DFT results

PBEsol predicts that ordered In0.5Ga0.5Sb (No. 156) ([0001] axis strained uniaxially by -1.5%) has a lattice constant a of 4.467 Å, a lattice constant c of 7.244 Å, a density of 5.678 g/cm³, a mean distance to the nearest neighbour of 2.687 Å, a shortest distance from Sb to its first shell of neighbours of 2.639 Å and a longest distance from Sb to its first shell of neighbours of 2.801 Å.

PBE+U gives Mg7Gd6Cu16 (No. 225) a lattice constant a of 12.80 Å.